Crystal; Space group; experiment; Functional; Result
TiSe2; R-3m; TiSe2 (hexagonal, P-3m1): density = 5.26 g/cm³; r²SCAN+D4; "theoretical density 4.65 g/cm^3; energy above the lowest-energy combination of other phases 24 meV per atom; total density of states (TDOS) at E_F 0.18 per eV per atom"
MgHgAs4; F222; -; r²SCAN; "theoretical density 5.79 g/cm^3; energy above the lowest-energy combination of other phases 71 meV per atom; cohesive energy 2.46 eV atom⁻¹"